Simulation summary

We ran a learned potential, quasi-harmonic to first order, on a structure that the potential relaxed and DFT didn't on Sc₃O (P3̄m1) and found that its orientationally averaged coefficient of linear thermal expansion α at 300 K from a machine-learned interatomic potential is 12.2 10⁻⁶/K, its mean linear thermal expansion coefficient from 300 to 1000 K predicted by a machine-learning potential is 13.1 10⁻⁶/K, its average Grüneisen parameter at 300 K from a machine-learning potential is 1.48, its thermal pressure coefficient at 300 K from a machine-learning potential is 2.87 MPa/K, its lattice thermal expansion coefficient (1/a)(da/dT) at 300 K with an ML potential is 10.3 10⁻⁶/K and its linear thermal expansion coefficient along the b axis at 300 K from a machine-learned potential is 10.3 10⁻⁶/K.
We ran a learned potential, quasi-harmonic to first order, on a structure that the potential relaxed and DFT didn't on Sr7PtSn8O24 (P4mm) and found that its orientationally averaged coefficient of linear thermal expansion α at 300 K from a machine-learned interatomic potential is 7.3 10⁻⁶/K, its mean linear thermal expansion coefficient from 300 to 1000 K predicted by a machine-learning potential is 8.6 10⁻⁶/K, its average Grüneisen parameter at 300 K from a machine-learning potential is 1.42, its thermal pressure coefficient at 300 K from a machine-learning potential is 3.56 MPa/K, its lattice thermal expansion coefficient (1/a)(da/dT) at 300 K with an ML potential is 7.8 10⁻⁶/K and its linear thermal expansion coefficient along the b axis at 300 K from a machine-learned potential is 7.8 10⁻⁶/K.
When Ni₂Y₂O₇ (Fd3̄m) is calculated with a learned potential, quasi-harmonic to first order, on a structure that the potential relaxed and DFT didn't, the orientationally averaged coefficient of linear thermal expansion α at 300 K from a machine-learned interatomic potential is 6.8 10⁻⁶/K, the mean linear thermal expansion coefficient from 300 to 1000 K predicted by a machine-learning potential is 8.5 10⁻⁶/K, the average Grüneisen parameter at 300 K from a machine-learning potential is 1.41, the thermal pressure coefficient at 300 K from a machine-learning potential is 3.99 MPa/K, the lattice thermal expansion coefficient (1/a)(da/dT) at 300 K with an ML potential is 6.8 10⁻⁶/K and the linear thermal expansion coefficient along the b axis at 300 K from a machine-learned potential is 6.8 10⁻⁶/K.